monoclinic (P21/c) HfO2 with Y on 6.25% of the cation sites and Ta on 6.25% of the cation sites, clamped to the polar phase's (001) plane at -2% biaxial strain, in its own lowest orientation, one quasi-random Hf28Y2Ta2O64 cell
functional: r2SCAN+rVV10
σ<sub>∥</sub> (mean in-plane stress, tensile positive): -9.9 GPa